{"compound": "freestanding HfO₂ membrane with (111) faces and 5 cation layers, derived from the monoclinic P21/c polymorph", "system": "with 4 NH in place of 4 O per face in a 49 Å² surface unit cell", "method": "r2SCAN+rVV10", "remark": "not checked against measurements", "mean cation Bader charge in cation layer 1 (counted from the surface, mean of both faces) [e]": 2.54, "mean cation Bader charge in cation layer 2 (counted from the surface, mean of both faces) [e]": 2.64, "mean cation Bader charge in cation layer 3 (counted from the surface, mean of both faces) [e]": 2.65}